Calculated properties

At the r²SCAN level, the (100) Ca6AuZn5 surface (space group Cmmm) (7.7 Å film) shows a density of states N(E) averaged over approximately EF ± 0.2 eV of 0.776 states/eV per atom.
At the r²SCAN level, a neutral H interstitial (H(i)) in LaIrCoO6 (space group P312) (27-atom cell) shows a greatest distance moved by any host atom of 0.241 Å.